C on B's site next to Mg on B's site in BN [F-43m] (in its lowest form at each charge) was studied in HSE06 hybrid DFT (remark: a charge isn't stable at this strain; not checked against measurements), where its change in formation energy at -2% biaxial strain in the (001) plane in the most favourable orientation (charge -2, Fermi level at the valence band top) equals 778 meV.